First-principles data

formula & space group & system & theory & basal-plane ρλ [10⁻¹⁶ Ω m²] & c-axis resistivity–mean free path product [10⁻¹⁶ Ω m²] \\
\hline
NiAuSn$_2$ & P$\bar{3}$m1 & - & r2SCAN & 9.320 & 14.24 \\
BaLuTe$_2$ & R$\bar{3}$m & cell parameters taken from BaLaTe$_2$ & r2SCAN & 22.75 & 28.52 \\